DFT-PBEsol run on Pd5AuIn4 [P4/mmm] finished: electronic density of states near the Fermi level (within about 0.4 eV) = 0.338 states/eV per atom
rVV10 run on Nb3Se8Ta [No. 164] finished: electronic density of states near the Fermi level (within about 0.4 eV) = 0.575 states/eV per atom, formation energy referenced to the P-3m1 phases of TaSe2 and NbSe2 = -1.564 meV atom⁻¹
M06-SX run on monoclinic tantalum(IV) telluride [No. 12], Bi at the Te position (BiTe) (site 3 of 3), 1 in 18 finished: electronic density of states near the Fermi level (within about 0.4 eV) = 0.273 states/eV per atom
DFT-HSE06 run on Co2Si2Zr [No. 139], Be at the Co position (BeCo), 1 in 10 finished: electronic density of states near the Fermi level (within about 0.4 eV) = 0.314 states/eV per atom
HSE03 run on Al3Hf2Rh [No. 166], Au at the Rh position (AuRh), 1 in 4 finished: electronic density of states near the Fermi level (within about 0.4 eV) = 0.567 states/eV per atom
TM run on L12 titanium trialuminide [No. 221] finished: electronic density of states near the Fermi level (within about 0.4 eV) = 0.548 states/eV per atom
DFT (LDA) run on Hf2InN [R-3m], P substituting for N, 1 in 7 finished: electronic density of states near the Fermi level (within about 0.4 eV) = 0.379 states/eV per atom
MS-B86bl run on Zr3Ir2NiZnAl2 [Cm], Ti substituting for Zr (site 1 of 2), 1 in 9 finished: electronic density of states near the Fermi level (within about 0.4 eV) = 0.567 states/eV per atom